Calculated properties

At the r²SCAN+D3(BJ) level, C6H18B3Cl6N3Pb3 in R3c shows a mass per unit volume of 3.050 g/cm³, an average nearest-neighbour interatomic distance of 1.402 angstrom, an a of 16.79 angstrom, a unit-cell edge length c of 13.38 angstrom and an average of the 4 shortest interatomic distances from the Pb site of 2.366 angstrom. According to PBEsol, MnFe<sub>5</sub>GeGa in Amm2 (+1.5% [010] uniaxial strain) has an a of 4.083 angstrom, a cell length b of 5.156 angstrom, a unit-cell edge length c of 8.734 angstrom, a mass per unit volume of 8.606 g/cm³, an average nearest-neighbour interatomic distance of 2.455 angstrom and a smallest first-neighbour distance of iron of 2.425 angstrom. According to HSE06, Mo<sub>4</sub>CuGeC<sub>2</sub> in P-6m2 has an electronic DOS in a window of about ±0.2 eV centered on the Fermi energy of 0.402 states/eV per atom, a Voigt–Reuss–Hill shear modulus of 94.66 GPa, an isotropic Young's modulus in the Voigt–Reuss–Hill (VRH) scheme of 248.3 GPa, a second-order elastic constant C<sub>11</sub> of 364.2 GPa, a second-order elastic constant C<sub>12</sub> of 134.8 GPa and a second-order elastic constant C<sub>13</sub> of 176.6 GPa. According to LDA, C<sub>15</sub>H<sub>30</sub>InN<sub>3</sub>O<sub>3</sub>S<sub>3</sub> in P-1 has a calculated minimum direct band gap of 3.428 eV. According to r²SCAN+D3(BJ), Ca<sub>6</sub>SO<sub>2</sub>I<sub>6</sub> in P-31m has an electron effective mass of 0.76 m0. At the r²SCAN-L level, SrSnSb<sub>2</sub>O<sub>8</sub> in C2/m (remark: doubtful) shows a hole conductivity effective mass (directional harmonic mean) of 2.592 m0. At the GW (G₀W₀@r²SCAN) level, Sc2In2N3F3 in C2 shows a calculated band gap of 2.97 eV. At the HSE06+D3(BJ) level, Sc2OS2 in P4/nmm shows a bulk modulus K of 103 GPa.